First-principles data

NdRhSn intermetallic in P-62m, #189
functional: r2SCAN
volume: 22.2 Å3/atom

Zr2BeB3 in P6/mmm
functional: r2SCAN
net magnetic moment μ: 0.00 μB/atom

OsSi$_{7}$ (osmium silicide) in R-3, #148, (41-50) facet
functional: r2SCAN
electron work function: 4.77 eV

NaWN$_{2}$ (sodium tungsten nitride) in P6$_{3}$/mmc, #194
functional: r2SCAN, from the optical spectrum
Drude plasma energy ħω_p: 3.70 eV

pseudobrookite MgO$_{5}$Ti$_{2}$
functional: r2SCAN
high-frequency relative permittivity: 4.70
frequency of the softest optical mode at the Brillouin-zone center: 120 cm⁻¹
ω$_{max}$(Γ) with LO–TO splitting: 904 cm⁻¹
lowest polar transverse optical phonon frequency ω$_{TO}$: 124 cm⁻¹
static birefringence: 0.83

BiRuTe (bismuth ruthenium telluride) in P2$_{1}$/c, #14, temperature: 600, bands: hse06, carriers: holes, doping: 19
functional: phonons at Γ and the response to a field (r2SCAN)
relative permittivity ε$_{r}$ (static, AMSET input): 37.3
effective PO phonon energy ħω_PO: 25 meV

Mn5TiO12 in C2/m
functional: HSE06
volume: 9.3 Å3/atom

ordered WSe$_{1.25}$S$_{0.75}$ in R3m, #160
functional: r2SCAN+rVV10
bulk modulus B: 54 GPa

Zr2Mo3Al in P63/mmc, spin-orbit: if heavy
functional: isotropic Eliashberg theory in r2SCAN
isotropic Migdal–Eliashberg critical temperature: 2.1 K

Sc2TcCu in P4/mmm
functional: r2SCAN
minimum over directions of the phonon-limited resistivity ρ at 300 K (r2SCAN, with SOC correction if any): 10.75 μΩ·cm

Na2GaAlSn4 in P21, temperature: 900, bands: hse06, carriers: electrons, doping: 19
functional: phonons at Γ and the response to a field (r2SCAN)
relative permittivity ε$_{r}$ (static, AMSET input): 24.1
effective PO phonon energy ħω_PO: 13 meV

YBiTe$_{3}$ (yttrium bismuth telluride) in Fddd, #70, temperature: 600, bands: hse06, carriers: holes, doping: 19
functional: derived from AMSET without the carriers' screening of phonons (r2SCAN's bands fitted to HSE06's, with spin-orbit coupling), and from the phonons' Boltzmann equation (r2SCAN)
dimensionless figure of merit at 600 K, optimized over hole concentration, with the phonon thermal conductivity scaled from 300 K: 0.33

Sc$_{7}$S$_{8}$ (scandium sulfide) in Fm-3m, #225
functional: r2SCAN
modulus of rigidity (G): 63 GPa
tensile modulus: 155 GPa

ErPd5As in P4/mmm, (113) surface
functional: r2SCAN
specific surface energy: 1.42 J/m^2

GeSi$_{13}$Ta$_{3}$W$_{4}$ in C2, #5
functional: r2SCAN+rVV10
bulk modulus B: 217 GPa

CrVO$_{4}$ (chromium vanadium oxide) in Cmmm, #65
functional: r2SCAN
largest atomic magnetic moment: 2.08 μB
magnetization: 0.61 T
absolute spin polarisation at the Fermi level: 100 %
energy of the lowest non-ferromagnetic order relative to the ferromagnetic state: 20 meV per magnetic atom
experiment: CrVO4 (CrVO4 type, Cmcm): ordered moment = 2.1 μB (for Cr, neutron diffraction)

SrGe8O2 in P-3m1, (10-11) surface
functional: r2SCAN
IP: 4.56 eV

Br$_{2}$CdTeZn in Imm2, #44
functional: r2SCAN
volume: 32.5 Å3/atom

WFe$_{2}$B$_{2}$ (tungsten iron boride) in P4$_{2}$/mnm, #136
functional: r2SCAN
bulk modulus B: 260 GPa

Na4LiAgAl2F12 in R3
functional: r2SCAN
modulus of rigidity (G): 25 GPa
tensile modulus: 65 GPa

N$_{6}$Zn in P2$_{1}$/c, #14
functional: HSE06+D3
volume: 13.9 Å3/atom

B$_{2}$N$_{6}$Zr$_{7}$ in P-3m1, #164
functional: r2SCAN, from the optical spectrum
Drude plasma energy ħω_p: 5.93 eV

CuAu$_{2}$TaTe$_{4}$ (copper gold tantalum telluride) in P3$_{1}$, #144
functional: derived from AMSET without the carriers' screening of phonons (r2SCAN's bands fitted to HSE06's, with spin-orbit coupling), and from the phonons' Boltzmann equation (r2SCAN)
figure of merit zT at 600 K and optimal electron doping, with κ$_{l}$ scaled from its 300 K value: 0.4

CrF$_{2}$ (chromium fluoride) in P4$_{2}$/mnm, #136
functional: r2SCAN
modulus of rigidity (G): 15 GPa
tensile modulus: 40 GPa

CaV$_{2}$O$_{5}$ (calcium vanadium oxide) in Pmmn, #59, temperature: 300
functional: Boltzmann equation in PET-OMat, on a structure that the potential relaxed and DFT didn't
orientationally averaged κ$_{ph}$ at T = 300 K from the BTE with MLIP force constants: 3.92 W/m-K
lattice thermal conductivity (LTC) along the highest-LTC direction, MLFF-based BTE, 300 K: 4.99 W/m-K
MLIP-BTE phonon thermal conductivity at 300 K, minimised over all directions: 2.68 W/m-K
MLIP-based Boltzmann-transport lattice thermal conductivity anisotropy (highest/lowest direction) at 300 K: 1.86
average lattice thermal conductivity without isotope scattering at 300 K from the Boltzmann transport equation with a machine-learned interatomic potential: 3.94 W/m-K
mean ratio of phonon linewidth to phonon frequency at 300 K from the Boltzmann equation with MLIP force constants: 2.38 %

inverse spinel Ga$_{2}$NiO$_{4}$(121) in Imma, #74
functional: r2SCAN+U
specific surface energy: 1.68 J/m^2

alpha-GeSe
functional: optB86b-vdW
formation energy from the elements: -0.24 eV per atom
experiment: formation enthalpy = -50.3 kJ/mol (298.15 K)

BaInP (barium indium phosphide) in Pnma, #62
functional: HSE06
computed direct band gap: 0.70 eV

Ag$_{2}$GeHgSTe$_{3}$ in Cm, #8
functional: HSE06
computed E$_{g}$: 0.75 eV

Be$_{2}$Cr$_{3}$F$_{6}$Li$_{6}$Si$_{6}$ in I4/mmm, #139
functional: r2SCAN
volume: 10.0 Å3/atom

Ti$_{2}$Cu$_{2}$B$_{3}$ (titanium copper boride) in Cmcm, #63
functional: r2SCAN
modulus of rigidity (G): 148 GPa
tensile modulus: 358 GPa

SrLaAlHfO6 in R3
functional: HSE06
computed E$_{g}$: 6.11 eV